First-principles data

crystal, symmetry, system, method, remark, result
rhombohedral Sr3CoPtO6, "R-3c, No. 167", -, r2SCAN meta-GGA, -, lattice constant a 9.576 Å; lattice constant c 11.25 Å
CeNi2P2, I4/mmm, "neutral P vacancy, 25-atom cell, from the pure elements", PET-OMat-S (machine-learned potential), -, formation energy 2.33 eV
AuPO4, C2/c, -, r2SCAN meta-GGA, -, mean distance from P to its 4 nearest neighbours 1.543 Å
hexagonal Gd2O2S(11-20) surface, "P-3m1, No. 164", 3.8 Å thick, HSE06 hybrid DFT, -, ionization energy 5.47 eV
Hg3Zn5Te8, Cm, "neutral Hg vacancy (site 2 of 2), 32-atom cell", HSE06 hybrid DFT, -, computed widest gap near the Fermi level 1.108 eV; computed gap between filled and empty levels 0.000 eV
TiTa2W8, -, "(001)-oriented film, ~14 Å thick, indexed on the ordered crystal's axes", HSEsol, -, density of states within about 0.2 eV of the Fermi level 0.538 states/eV per atom
monoclinic TiCr2Te5S, "Cm, No. 8", -, r2SCAN+rVV10, -, density of states within about 0.4 eV of the Fermi level 0.409 states/eV per atom; spin polarisation near the Fermi level 19.25 %; largest spin moment on one atom 3.130 μB
rhombohedral TaNb7O12, "R3, No. 146", -, HSE06 hybrid DFT, -, computed band gap 0.72 eV
SrAg2In5, -, "(010) film, about 12 Å thick (on the ordered crystal's own axes), with Tl for the outermost In", HSE06 hybrid DFT, -, work function 3.81 eV
orthorhombic ScAuGa, "Pnma, No. 62", -, r2SCAN meta-GGA, -, formation energy -0.82 eV per atom
tetragonal VIr6Rh, "P4/mmm, No. 123", "tungsten incorporated on the vanadium sublattice, substituted fraction x = 1/4", DFT (PBEsol), -, substitution energy 0.60 eV
monoclinic W2Mo2S7Te, "Pm, No. 6", "iron incorporated on the molybdenum sublattice (next to 5 S and 1 Te), substituted fraction x = 1/4", rVV10, -, substitution energy 2.39 eV
monoclinic BiGaSe3(110) surface, "P21/m, No. 11", 13.9 Å thick, DFT (PBEsol), -, computed smallest direct gap 1.240 eV
monoclinic Ag2Cr2SiS6(010) surface, "C2/m, No. 12", 10.2 Å thick, HSE12, not the ground state, electron affinity 4.06 eV
rhombohedral Al5InPAs5, "R3, No. 146", -, PET-OMAD-S+D3(BJ) (machine-learned potential), -, elastic constant C44 28.00 GPa; highest zone-centre vibration of the computed cell 414.2 cm⁻¹; energy of mixing from In6PAs5 and Al6PAs5 in the R3 structure 4.230 meV/atom; Poisson's ratio (Hill average) 0.298; Vickers hardness (empirical estimate) 5.107 GPa; longitudinal speed of sound in a polycrystal 5.409 km/s
Ti4Mn4VFe3Al4, P-43m, -, r2SCAN meta-GGA, doubtful, density of states within about 0.4 eV of the Fermi level 0.691 states/eV per atom; spin polarisation near the Fermi level -17.67 %; largest spin moment on one atom 3.260 μB